Formula & System & Method & Remark & Surface segregation energy of a substitutional solute from bulk CoSi onto the CoSi fracture surface (< 0 when bound) [eV] \\
\hline
Al substituting for Si at the coincidence interface of B20 CoSi(001) with Ti-terminated TiN(111) & one solute atom per 1.15 nm², matched at 6:15 surface cells, rotated by 0°, TiN strained by 1.5% and -2.4% & DFT-r2SCAN & not checked against measurements; an idealized interface, with no sites tried inside the TiN; the host has moments that may be an artifact; the interface was relaxed in a higher electronic state; the conductor would break within itself first & 0.00 \\